DFT results

beryllium-doped GaP containing 25 mol% GaAs, with a dopant concentration of 10^17.25 cm⁻³, after growth in 10^−1 bar of hydrogen at 600 °C and anion share 0.4 followed by annealing at 475 °C was studied in HSE (33% exact exchange) with charged-cell correction, where its acceptor level equals 0.0345 eV.

Within DFT (r2SCAN), PtScTm (space group I4/mmm) (remark: 4f moments left out; the magnetic order is undecided) is found to have a largest atomic moment of 0.12 μB, a magnetisation of 0.09 T, a size of the spin polarisation at Fermi level of 11 % and a lead of parallel spins over the best other order of 2.1 meV per magnetic atom.

Within r2SCAN+U, pyrochlore Mn<sub>2</sub>O<sub>7</sub>Tl<sub>2</sub> is found to have a density of 8.58 g/cm³ and an energy above competing phases of -29 meV/atom.

Within r2SCAN+rVV10, the (100) surface of NaCl-type lanthanum bismuthide is found to have a work function of 3.83 eV.

Within VASP (PBE), Zr impurity in Cu at 330 °C and −1.5 GPa (remark: positive pressure is hydrostatic tension) is found to have a solute-vacancy binding energy of 0.361 eV, a solute's relaxation volume of 12.9 Å³, an activation energy of the solute's diffusion of 1.53 eV and a log10 of the solute's D in cm²/s of -14.87.

Within r2SCAN+rVV10, InS<sub>2</sub>Y (space group R-3m) is found to have a volume of 25.3 Å³/atom.

K2ZnGeS4 (space group I-4) was studied in r2SCAN+rVV10, where its magnetic moment equals 0.00 μB/atom.

Li2ThSn (space group Fm-3m) was studied in DFT (PBE), where its density equals 7.30 g/cm³, its energy above competing phases equals 171 meV/atom, its cohesive energy equals 3.39 eV/atom and its states at Fermi level equals 0.48 per eV per atom.

Within DFT (r2SCAN), a H interstitial in Gd<sub>2</sub>Pt (space group Pnma) is found to have a binding energy of one added H atom of 0.60 eV, a volume that one added H atom takes up of 2.4 Å³ and a change of the cell's net moment with one H atom added of -0.34 μB.

PbS<sub>2</sub>Sn (space group Pmc2<sub>1</sub>) was studied in r2SCAN+rVV10, where its volume equals 25.2 Å³/atom.

Within DFT (r2SCAN), InIrSn (space group P4/nmm) is found to have a magnetic moment of 0.00 μB/atom.

Hf2WC3 (space group C2/m) was studied in DFT (r2SCAN), where its formation energy equals -0.70 eV/atom.